Simulation summary

| compound | symmetry | theory | result |
|---|---|---|---|
| tetragonal intermetallic MgCoPt2 | P4/mmm | r²SCAN | average Mg Bader charge 1.61 e; average Co Bader charge 0.62 e; average Pt Bader charge -1.12 e |
| BaRhSn | P4/nmm | r²SCAN | average Ba Bader charge 1.11 e; average Rh Bader charge -0.79 e; average Sn Bader charge -0.32 e |
| tetragonal intermetallic CaScPd6 | P4/mmm | r²SCAN | average Ca Bader charge 1.33 e; average Sc Bader charge 1.67 e; average Pd Bader charge -0.50 e |
| monoclinic C6H20N2O8P2 | P2_1/c | r2SCAN+rVV10 | average C Bader charge 0.11 e; average H Bader charge 0.30 e; average P Bader charge 3.87 e; average O Bader charge -1.52 e; average N Bader charge -1.18 e |
| rhombohedral intermetallic Ba6RhAgAu2 | R3 | r²SCAN | average Ba Bader charge 1.01 e; average Rh Bader charge -1.89 e; average Ag Bader charge -1.22 e; average Au Bader charge -1.47 e |
| WRh6Sb | P4/mmm | r²SCAN | average W Bader charge 1.18 e; average Rh Bader charge -0.30 e; average Sb Bader charge 0.63 e |
| monoclinic magnesium manganese oxide MgMn4O8 | C2/m | r2SCAN+U | average Mg Bader charge 1.74 e; average Mn Bader charge 1.93 e; average O Bader charge -1.18 e |
| Ta5VMo6 | Immm | r²SCAN | average Ta Bader charge 0.53 e; average V Bader charge 0.74 e; average Mo Bader charge -0.57 e |
| tetragonal ordered Zr0.75Ti0.25Rh | P4/mmm | r²SCAN | average Zr Bader charge 1.49 e; average Ti Bader charge 1.49 e; average Rh Bader charge -1.49 e |
| SmMgGa | P-62m | r²SCAN | average Sm Bader charge 1.30 e; average Mg Bader charge 1.34 e; average Ga Bader charge -2.64 e |
| tetragonal rubidium ytterbium magnesium arsenide Rb2YbMgAs2 | P-4m2 | r2SCAN+rVV10 | average Rb Bader charge 0.71 e; average Yb Bader charge 1.31 e; average Mg Bader charge 1.51 e; average As Bader charge -2.12 e |
| Ca6Sb2ON | Fm-3m | r²SCAN | average Ca Bader charge 1.36 e; average Sb Bader charge -2.26 e; average O Bader charge -1.57 e; average N Bader charge -2.03 e |